Q: What does r²SCAN give for TiLiKF₆ (P312)?
A: The Li NQCC (absolute value) is 0.026 MHz, the highest Li NQR frequency is 0.013 MHz, the principal component of the electric field gradient at the titanium site is 0.182 ×10²¹ V/m², the Ti quadrupolar asymmetry parameter ηQ is 0.00, the Ti NQCC (absolute value) is 1.08 MHz and the highest Ti NQR frequency is 0.232 MHz.